Calculations on MoCl5 adsorbed on a full inhibitor layer of ethanethiol (bound by EtSH → C2H5S* + ½ H2; 5.0 per nm²) on pristine TiN(100) (1.78 nm² cell) with transition-state theory on rev-vdW-DF2//r²SCAN+rVV10 (remark: not checked against measurements; its electronic state is in doubt; the adsorbed precursor is ionized, so this holds only at about one per cell; with estimated vibrations) yield a Arrhenius activation energy of molecular desorption (400 °C) of 0.62 eV, a log10 of the rate constant of molecular desorption in s⁻¹ (250 °C) of 10.8, a log10 of the rate constant of molecular desorption in s⁻¹ (400 °C) of 12.2 and a log10 of the rate constant of molecular desorption in s⁻¹ (550 °C) of 13.0.
With transition-state theory on rev-vdW-DF2//r²SCAN+rVV10, we obtain for HfCl4 adsorbed on a full inhibitor layer of butanethiol (bound by BuSH → C4H9S* + ½ H2; 5.3 per nm²), less one molecule per cell, on tungsten (110) surface with an ordered (2×1) oxygen adlayer in three-fold hollows at half-monolayer coverage (1.70 nm² cell) (remark: not checked against measurements; the adsorbed precursor has a lower state, perhaps behind a barrier; the reference layer relaxed to a lower form; with estimated vibrations) a log10 of the rate constant of molecular desorption in s⁻¹ (150 °C) of 12.6.
Calculations on the reaction [C4H9S]* + HfCl4 → Cl* + [C4H9S]HfCl3* at a full inhibitor layer of butanethiol (bound by BuSH + OH* → C4H9S* + H2O; 5.5 per nm²) on hydroxylated wurtzite ZnO(0001), with 5.6 bridging OH per nm² (1.44 nm² cell) with r²SCAN+rVV10 (remark: not checked against measurements; in the adsorbed product the ligand only bridges to the surface; other bonds change too; the polar slab has an unscreened field) yield a reaction energy (from the separated reactants to the adsorbed products) of 0.51 eV.
With HSE06-D3(BJ)//r²SCAN+rVV10, we obtain for the reaction O-[C3H9Si]* + HfCl4 → O-HfCl3* + [C3H9Si]Cl at a full inhibitor layer of (dimethylamino)trimethylsilane (bound by SiMe3(NMe2) → SiC3H9* + C2H6N*; 0.7 per nm²) on SiO2 (amorphous, dried, strained exposed Si, 1.4 free OH/nm²) (1.45 nm² cell) (remark: not checked against measurements; one patch of a glass that a learned potential made; the slab has a lower form) a transition-state energy (relative to the separated reactants) of 1.17 eV, an activation barrier (from the adsorbed state) of 2.24 eV, a reaction energy (from the separated reactants to the adsorbed products) of 0.29 eV and a reaction energy (from the separated reactants to the separated products) of -0.03 eV.
Calculations on the reaction HfCp2Me2 → Hf(C5H5)2Me* + Me* (HfCp2Me2 = bis(cyclopentadienyl)dimethylhafnium) on clean Mo(110) (1.12 nm² cell) with optB88-vdW//r²SCAN+rVV10 (remark: not checked against measurements; other bonds change too) yield a reaction energy (from the separated reactants to the adsorbed products) of -1.77 eV.
With transition-state theory on r²SCAN+rVV10 (no better than guessing on published processes), we obtain for the initial uptake of tricarbonyl(2,3-dimethylbutadiene)ruthenium with no inhibitor on bare cubic TaN(100), distorted versus methylated amorphous SiO2 (a model of SiOCH), with 2.8 Si-CH3 and 1.4 OH per nm² (precursor at 10 Pa) (remark: this method missed its lab check on sticking probabilities; first steps on ideal surfaces, not a film's selectivity; one patch of a glass that a learned potential made; the slab may have a lower form; this approach missed its lab check on selectivity; uptake on SiOCH may be too low; uptake on TaN(100) may be too high) a log10 of the uptake rate on TaN(100) over that on SiOCH (150 °C) of 13.3.
With transition-state theory on rev-vdW-DF2//r²SCAN+rVV10, we obtain for the reaction WF5* + H2 → WHF4* + HF on surface product of WF6 + N-H* → N-WF5* + HF on a-Si3N4 with 4.3 NH2 and 4.3 NH sites per square nanometer (1.16 nm² cell, gas at 10 Pa) (remark: not checked against measurements; its edge-sharing tetrahedra may be unusually reactive; one patch of a glass that a learned potential made; the precursor's own reaction is doubtful; the slab has a lower form) a Arrhenius activation energy of the reaction from the adsorbed state (250 °C) of 1.30 eV, a log10 of the rate constant of the reaction from the adsorbed state in s⁻¹ (250 °C) of -0.7, a log10 of the reverse rate constant in s⁻¹ (250 °C) of 10.7, a Arrhenius activation energy of desorption of the gaseous product (250 °C) of 0.56 eV, a log10 of the rate constant of desorption of the gaseous product in s⁻¹ (250 °C) of 9.6 and a log10 of the reaction probability per collision (250 °C) of -14.8.
Calculations on the reaction Ru(dmbd)(CO)3 → RuC9H10O3* (in which its C bonds to the surface's O; Ru(dmbd)(CO)3 = tricarbonyl(2,3-dimethylbutadiene)ruthenium) on bare amorphous Al2O3 (1.11 nm² cell, gas at 10 Pa) with transition-state theory on ωB97M-V//r²SCAN+rVV10 (remark: r2SCAN+rVV10 missed its lab check on sticking probabilities; one patch of a glass that a learned potential made) yield a Arrhenius activation energy of the reaction from the adsorbed state (250 °C) of 0.38 eV, a log10 of the rate constant of the reaction from the adsorbed state in s⁻¹ (250 °C) of 9.3, a log10 of the reverse rate constant in s⁻¹ (250 °C) of 7.9 and a log10 of the forward rate per site in s⁻¹, ignoring the reverse reaction (250 °C) of 3.8.
Calculations on the reaction MoOCl4 → MoOCl3* + Cl* (opening one of the surface's Si-Ge bonds) on Si0.5Ge0.5(100), with OH on each dimer's Si and H on its Ge, on alternate sides of the row (1.22 nm² cell, gas at 10 Pa) with transition-state theory on rev-vdW-DF2//r²SCAN+rVV10 (remark: this method missed its lab check on sticking probabilities; a lower path may exist; an electron probably moves on adsorption; one random arrangement of the alloy; the saddle covers only part of the step; the saddle may be that of another motion; with estimated vibrations) yield a log10 of the rate constant of the reaction from the adsorbed state in s⁻¹ (250 °C) of -1.1.
With r²SCAN+rVV10, we obtain for the reaction MoCl5 → MoCl4* + Cl* on bare β-Mo2N(001) (1.44 nm² cell) (remark: r2SCAN+rVV10's magnetism here may be an artefact; the slab has a lower form) a Bader charge of the reacting Cl atom at the transition state of -0.62 e.
With r²SCAN+rVV10, we obtain for the reaction Mo(MeCp)(CO)(NO)* + H2 → MoH(CO)(NO)* + MeCpH on amorphous MoO3 with 4.1 OH per nm² (a model of molybdenum's native oxide), carrying the product of Mo(MeCp)(CO)2(NO) → Mo(MeCp)(CO)(NO)* + CO (1.46 nm² cell) (remark: its electronic state is in doubt; one patch of a glass that a learned potential made; the precursor's own reaction is doubtful) a length of the new Mo-H bond in the product of 1.71 Å.
Calculations on the reaction C2H3O2* + H2 → AcOH + H* at a full inhibitor layer of acetic acid (bound by AcOH + OH* → C2H3O2* + H2O; 3.4 per nm²) on OH-terminated a-WO3 (4.1 OH/nm²) as a model for tungsten native oxide (1.46 nm² cell) with rev-vdW-DF2//r²SCAN+rVV10 (remark: r2SCAN+rVV10 missed its lab check on layers' densities and losses; from a constrained structure, not a true saddle; one patch of a glass that a learned potential made; the reference surface relaxed to a lower form) yield an activation barrier (from the adsorbed state) of 1.10 eV and a transition-state energy (relative to the separated reactants) of 0.98 eV.
With r²SCAN+rVV10, we obtain for the reaction TiI4 → TiI3* + I* on clean Cu(111) (0.88 nm² cell) (remark: not checked against measurements) a reaction energy (from the separated reactants to the adsorbed products) of -3.08 eV.
Calculations on the reaction Ru(acac)2(CO)2 → Ru(acac)2(CO)* + CO* (Ru(acac)2(CO)2 = bis(acetylacetonato)dicarbonylruthenium) on bare Co(0001) (1.47 nm² cell) with optB88-vdW//r²SCAN+rVV10 (remark: r2SCAN+rVV10 missed its lab check on barriers) yield a transition-state energy (relative to the separated reactants) of -1.13 eV.
Calculations on the reaction Hf(NMe2)4 → HfC8H24N4(H)* (in which the surface's O-H bond parts, with what it took from the surface in brackets; Hf(NMe2)4 = tetrakis(dimethylamido)hafnium) at a full inhibitor layer of 1-octanethiol (bound by OctSH + OH* → C8H17S* + H2O; 4.2 per nm²) on OH-terminated amorphous HfO2 (6.7 OH nm⁻²) (1.19 nm² cell, gas at 10 Pa) with transition-state theory on rev-vdW-DF2//r²SCAN+rVV10 (remark: not checked against measurements; from a constrained structure, not a true saddle; one patch of a glass that a learned potential made; with estimated vibrations) yield a log10 of the rate constant of the reaction from the adsorbed state in s⁻¹ (250 °C) of -29.9.
Calculations on H2 adsorbed on AlN(0001), with NH2 on three in four of the top Al atoms and NH3 on the rest, carrying the product of N-H* + Ru(EtCp)(dmpd) → N-Ru(EtCp)* + Hdmpd (1.00 nm² cell) with transition-state theory on optB88-vdW//r²SCAN+rVV10 (remark: not checked against measurements; the polar slab has an unscreened field; the precursor's own reaction is doubtful) yield a Arrhenius activation energy of molecular desorption (250 °C) of 0.08 eV, a log10 of the rate constant of molecular desorption in s⁻¹ (150 °C) of 11.0, a log10 of the rate constant of molecular desorption in s⁻¹ (250 °C) of 11.2, a log10 of the rate constant of molecular desorption in s⁻¹ (350 °C) of 11.3 and a log10 of the rate constant of molecular desorption in s⁻¹ (450 °C) of 11.4.
With transition-state theory on optB88-vdW//r²SCAN+rVV10, we obtain for the reaction Ru(dmbd)(CO)2* + H2 → RuH(CO)2(dmbd·H)* (and then RuC8H12O2 leaves to the gas) on Si(100)-(2×1), with one H on each dimer atom, carrying the product of Ru(dmbd)(CO)3 → Ru(dmbd)(CO)2* + CO (1.18 nm² cell, gas at 10 Pa) (remark: not checked against measurements; an approximate top, which may be no true saddle; an upper limit) a log10 of the net rate per site in s⁻¹, ignoring competing reactions (150 °C) of -7.9, a log10 of the net rate per site in s⁻¹, ignoring competing reactions (250 °C) of -5.5, a log10 of the net rate per site in s⁻¹, ignoring competing reactions (350 °C) of -3.8 and a log10 of the net rate per site in s⁻¹, ignoring competing reactions (450 °C) of -2.5.
Calculations on the reaction MoO2Br* + H2 → MoHO2* + HBr on amorphous TiO2 with an OH density of 4.1 per nm², holding the product of O-H* + MoO2Br2 → O-MoO2Br* + HBr (1.46 nm² cell, gas at 10 Pa) with transition-state theory on optB88-vdW//r²SCAN+rVV10 (remark: not checked against measurements; one patch of a glass that a learned potential made; the precursor's own reaction is doubtful) yield a log10 of the net rate per site in s⁻¹, ignoring competing reactions (150 °C) of -11.6, a log10 of the net rate per site in s⁻¹, ignoring competing reactions (250 °C) of -9.0, a log10 of the net rate per site in s⁻¹, ignoring competing reactions (350 °C) of -7.2 and a log10 of the net rate per site in s⁻¹, ignoring competing reactions (450 °C) of -5.9.
Calculations on the reaction [C4H7O]* + MoO2Cl2 → Cl* + [C4H7O]MoO2Cl* at a full inhibitor layer of butanal (bound by butanal → C4H7O* + ½ H2; 5.4 per nm²), less one molecule per cell, on bare Pt(111) (1.67 nm² cell, gas at 10 Pa) with transition-state theory on rev-vdW-DF2//r²SCAN+rVV10 (remark: not checked against measurements; from a constrained structure, not a true saddle; the product can fall back, so it assumes a further step that takes 1 s; the reference layer relaxed to a lower form; the top may be a constrained point on the way into the layer; with estimated vibrations) yield a log10 of the net rate per site in s⁻¹, ignoring competing reactions (250 °C) of -16.5, a log10 of the net rate per site in s⁻¹, ignoring competing reactions (400 °C) of -15.8 and a log10 of the net rate per site in s⁻¹, ignoring competing reactions (550 °C) of -15.4.
Calculations on the reaction Ge-H* + MoCl5 → Ge-MoCl4* + HCl on H-terminated Ge(100)-(2×1), one H per surface dimer atom (1.28 nm² cell) with r²SCAN+rVV10 (remark: this method missed its lab check on barriers) yield a transition-state energy (relative to the separated reactants) of -0.35 eV.
Calculations on the reaction O-H* + MoCl5 → O-MoCl4* + HCl at a full inhibitor layer of aniline (bound by aniline + OH* → C6H6N* + H2O; 3.3 per nm²), less one molecule per cell, on OH-terminated hexagonal La2O3(0001) at a coverage of 10.0 OH nm⁻² (1.20 nm² cell) with rev-vdW-DF2//r²SCAN+rVV10 (remark: not checked against measurements; other bonds change too; the slab has a lower form; the surface has many forms, and lower ones may exist) yield a reaction energy (from the separated reactants to the separated products) of -1.61 eV.
Calculations on tetrakis(dimethylamido)hafnium adsorbed on bare c-TaN(100) (distorted) (1.54 nm² cell) with r²SCAN+rVV10 (remark: a structure isn't fully relaxed; includes a rearrangement of the surface; the ideal slab's distortion is peculiar to this cell) yield a shortest distance from the molecule's Hf to the surface's N of 2.03 Å, a shortest distance from the molecule's N to the surface's Ta of 2.22 Å, an elongation of the molecule's most stretched Hf-N bond on adsorption of 14 % and a net Bader charge of the adsorbed molecule of -0.27 e.
With r²SCAN+rVV10, we obtain for the reaction Ru(tmm)(CO)3 → Ru(tmm)(CO)2* + CO (Ru(tmm)(CO)3 = tricarbonyl(trimethylenemethane)ruthenium) at a full inhibitor layer of acetylacetone (enol) (bound by Hacac + OH* → C5H7O2* + H2O; 2.5 per nm²) on disordered RuO2/Ru(0001) with 3.8 OH nm⁻², a stand-in for ruthenium's native oxide (1.57 nm² cell) (remark: not checked against measurements; from a constrained structure, not a true saddle; its electronic state is in doubt; one patch of a glass that a learned potential made; the constraint may raise the top; the true top may be higher) a transition-state energy (relative to the separated reactants) of 0.47 eV, an activation barrier (from the adsorbed state) of 1.46 eV and a shift of the transition-state energy by the inhibitor (inhibited less uninhibited surface, each at its best site) of 0.15 eV.
Calculations on the reaction Hf(NMe2)4 → C8H23HfN4* + H* (by C-H scission; Hf(NMe2)4 = tetrakis(dimethylamido)hafnium) at a full inhibitor layer of 1,2-ethanedithiol (bound by ethanedithiol → C2H5S2* + ½ H2; 3.2 per nm²), less one molecule per cell, on clean Ru(0001) (1.57 nm² cell, gas at 10 Pa) with transition-state theory on optB88-vdW//r²SCAN+rVV10 (remark: not checked against measurements; assumes that the H is carried off; with estimated vibrations) yield a log10 of the net rate per site in s⁻¹, ignoring competing reactions (150 °C) of -1.7, a log10 of the net rate per site in s⁻¹, ignoring competing reactions (250 °C) of -2.6 and a log10 of the net rate per site in s⁻¹, ignoring competing reactions (350 °C) of -3.2.